Compound  Space group  Case  observed  Functional  Result
Co$_{3}$Pt$_{2}$Ni$_{2}$  I4/mmm  Ag on the Pt site ($\mathrm{Ag_{Pt}}$), with 25% silver  -  PBE  density of states within about 0.4 eV of the Fermi energy 1.300 states/eV per atom; spin polarization near the Fermi level -63.80 %; M$_{tot}$ per cell 13.79 μ_B; maximum atom-resolved spin moment 1.800 μ_B
(11-20)-oriented Pb$_{2}$SnS$_{2}$Se surface  P3m1  6.4-Å-thick slab  -  HSEsol  electron affinity 3.83 eV
α-SnO  -  sheet, 4-layer  SnO (P4/nmm): electron affinity 3.8 eV (printed film about 4 nm thick, UPS)  rev-vdW-DF2  electron affinity 3.95 eV
Ta$_{3}$CN$_{2}$  Amm2  -  -  PET-MAD-S 1.6 (machine-learned potential)  ΔH$_{f}$ -1.00 eV atom⁻¹
RbAgF3  Pm-3m  -  -  r2SCAN  lattice parameter a 4.350 Å
InGaSSe  R3m  sheet, 3-layer  -  r2SCAN+D4  calculated E$_{gap}$ 1.23 eV
Sc2In2Al3GaN8  C2/m  -  -  PBEsol  conduction-band effective mass 0.36 m₀
GeSiO4  Pmn21  (100) surface, 5.6 Å film  -  PBEsol  electron affinity 5.15 eV
OsFeNi$_{6}$  C2/m  neutral Ni vacancy ($\mathrm{V_{Ni}}$) (next to 2 Fe, 8 Ni and 2 Os), 32-atom cell, μ$_{i}$ = μ$_{i}$(pure element)  -  PBE  E$_{f}$ 1.55 eV
MoReS3Se  Pm  sheet, 2 layers  -  PBE+D3(BJ)  density of states within about 0.2 eV of the Fermi energy 0.466 states/eV per atom
(0001)-oriented LiAg$_{2}$ surface  P-3m1  20.4-Å-thick slab  -  PET-OMat-S (machine-learned potential)  specific surface energy 0.53 J/m2
MgV$_{2}$O$_{6}$  C2/m  neutral vanadium vacancy ($\mathrm{Vac_{V}}$), supercell of 27 atoms  -  LDA  M$_{tot}$ per cell 1 μ_B; maximum atom-resolved spin moment 0.976 μ_B